According to PBE, the tetragonal AgGaS2(110) surface (4.0 Å film) has an E_vac − E_VBM of 6.20 eV. According to LDA, monoclinic HfTaZr6Si8 in Pm has a formation enthalpy of -0.94 eV per atom. At the PBEsol level, a N_i (q = 0) center in wurtzite GaN (36-atom cell, Ga-rich) shows a ΔEf of 5.82 eV. According to PBE, the trigonal In2AlAsSb2(11-20) surface in P3m1 (4.5 Å film) has an electron affinity (EA) of 3.74 eV. At the PW91 level, the anatase HfO2(001) surface in I4_1/amd (10.6 Å film) (remark: doubtful: it includes the strain energy of another functional's geometry) shows a surface energy σ of 1.27 J m⁻². According to LDA, the orthorhombic Co2C(001) surface in Pnnm (5.7 Å film) has an average nearest-neighbor distance of 1.820 Å, a geometric slab thickness excluding atomic radii of 4.232 Å and a shortest interatomic distance d_min of 1.796 Å. According to PBEsol, a Vac_Nb (q = 0) center in cubic TiNbRu2 in Fm-3m (32-atom cell, from the pure elements) has a ΔEf of 1.19 eV. According to rev-vdW-DF2, a two-dimensional (2D) nanosheet of CdCl2-type CoCl2 (1 layer) has an E_vac − E_VBM of 6.38 eV. According to HSE03, the trigonal Te(0001) surface (11.9 Å film) has an E_vac − E_VBM of 5.35 eV. As measured, Te (P3121) has an ionisation energy of 4.9 eV (photoemission threshold). According to r²SCAN, the (110) surface of AgCuAl2 in P4mm (4.0 Å film) has a D(E) averaged from about 0.2 eV below to about 0.2 eV above EF of 0.328 states/eV per atom. According to HSE06, the tetragonal ScInN2(110) surface in P4/mmm (9.2 Å film) has an E_vac − E_VBM of 4.23 eV. According to r²SCAN, a Ga_Zn center in trigonal MgCdZnTe3 in P3m1 (1 in 4) has a cell parameter a of 4.545 Å, a lattice parameter c of 11.07 Å, a mean distance between the dopant and its 4 nearest neighbours of 2.821 Å and a relative change in mean atomic volume of 1.591 %.